Computed values

## WTiS2Se2 (P-6m2), biaxially strained by +2.4% in the (0001) plane
rev-vdW-DF2 results
volume: 20.4 Å³ per atom

## Bi2AsSe2 (C2/m)
rev-vdW-DF2 results
volume: 27.8 Å³ per atom

## CrRu3Al2 (Cmmm)
SOGGA11 results
remark: doubtful
volume: 13.3 Å³ per atom

## PbGe2SeTe2 (I4/mmm)
LDA results
volume: 26.1 Å³ per atom

## ZrSnS4 (P-4m2), uniaxial [001] strain of -1%
PBEsol results
volume: 22.9 Å³ per atom

## W2AlC (P63/mmc)
PBEsol results
volume: 13.1 Å³ per atom

## Sc4SbS2 (Cmcm), biaxially strained by -4.5% in the (001) plane
HISS results
volume: 19.2 Å³ per atom

## ScAgHfTe4 (Imma)
PBEsol results
volume: 29.6 Å³ per atom

## ZrNb3CrN5 (Imm2)
r2SCAN results
volume: 10.7 Å³ per atom

## Bi6WO12 (R-3)
PET-OMat-S (machine-learned potential) results
volume: 15.8 Å³ per atom

## MgCdSnPbS4 (I-4)
PET-OMat-S (machine-learned potential) results
volume: 29.7 Å³ per atom

## Ni5CuGa4 (P4/mmm), -1.6% biaxial strain in the (001) plane
PET-OMAD-S (machine-learned potential) results
volume: 11.6 Å³ per atom